Simulation summary

According to r2SCAN on HSE06 geometries, Ti on B's site in BN [F-43m] (charge -1, spin 1, about Td symmetry, nucleus: B with 4 N at 1.53 to 1.57 Å, 5.13 Å from the atom with the most spin, mean of 12 alike) has a boron-11 quadrupole coupling constant (QCC) of -0.25 MHz and a spin-up minus spin-down electron count in the atom's Voronoi cell of 0.002 electrons.